DFT results

Calculations on the etch step (*Ge)2(*GeH)Ge(SH) + HCl(g) → (*Ge)2(*GeH)GeCl + H2S(g) (HCl replacing SH) on Ge(100)-(2×1), with one SH and one H on each dimer, and every SH on the same side of the row (at the Ge that starts bonded to S at 2.27, Ge at 2.45, Ge at 2.46 and Ge at 2.51 Å, whose 2.27 Å bond breaks, 1.28 nm² cell) with r2SCAN+rVV10 (remark: not checked against measurements) yield an adsorption energy ΔE$_{ads}$ of the unreacted species (more negative = more strongly bound) of -0.39 eV, an overall reaction energy (isolated reactants to isolated products) of -0.19 eV, an E(adsorbed products) − E(separated reactants) of -0.39 eV and an E$_{des}$ of the gaseous product of 0.20 eV. With rev-vdW-DF2//r2SCAN+rVV10, we obtain for the etch step (*Si)2(*SiI)SiI + Cl(g) → (*Si)2SiICl + *SiI• (Cl• breaking the Si-Si dimer bond) on Si(100)-(2×1), with one I on each dimer atom (1.18 nm² cell) (remark: not checked against measurements; includes the strain of a crowded layer; without the halogen atom's spin-orbit coupling) an adsorption energy E$_{ads}$ prior to reaction, with negative values for exothermic adsorption of -1.08 eV. With HSE06-D3(BJ)//r2SCAN+rVV10, we obtain for the reaction O-Cr(C5H5)* + H2O → O-Cr(OH)* + CpH (co-reactant's ligand exchange; following O-H* + CrCp2 → O-Cr(C5H5)* + CpH; the grafted Cr is bonded to one O and one OH of the surface) on α-cristobalite SiO2(101) with 4.9 single silanols per nm² (1.63 nm² cell) (remark: not checked against measurements) an E$_{ads}$ of the unreacted molecule (negative = bound) of -0.83 eV, a reaction energy ΔE, separated reactants → separated products of 0.70 eV, a reaction energy to the adsorbed product state, referenced to the separated reactants, before desorption of -0.47 eV and a desorption energy of the volatile product of 1.17 eV.